Calculated properties

DFT (r2SCAN) gives the F–Ga complex (F$_\text{O}$–Ga$_\text{Al}$) in α-aluminum(III) oxide (R$\bar{3}$c) (charge -1) an atoms-in-molecules (AIM) charge of one aluminum atom 2.2 Å from the defect's center of 2.52 e, an atoms-in-molecules (AIM) charge of one aluminum atom 2.3 Å from the defect's center of 2.52 e, an atoms-in-molecules (AIM) charge of one aluminum atom 2.5 Å from the defect's center of 2.52 e, a ⟨q$_{Bader}$⟩ over 3 O atoms at 2.6 Å from the defect centre of -1.67 e, an atoms-in-molecules (AIM) charge of one oxygen atom 2.7 Å from the defect's center of -1.62 e and an atoms-in-molecules (AIM) charge of one oxygen atom 2.8 Å from the defect's center of -1.63 e.